Calculated properties

| crystal | system | functional | remark | initial-state oxygen 1s core-electron binding energy minus its mean value in the film without defects [eV] | initial-state contribution to the O 1s binding energy shift, referenced to the same atom with no defect present [eV] |
|---|---|---|---|---|---|
| amorphous InGaZnO4 | O atom (bonded to 2 In and 2 Ga; 3.06 Å from the defect) at an O vacancy (charge 0; the missing O was bonded to 1 In, 1 Ga and 1 Zn; nearest metals In at 1.4 Å, Ga at 1.6 Å, Zn at 2.3 Å, Zn at 2.8 Å and Zn at 3.0 Å) | r²SCAN | not checked against measurements; a learned potential made the glass; with the core hole its sign may differ | 0.37 | 0.03 |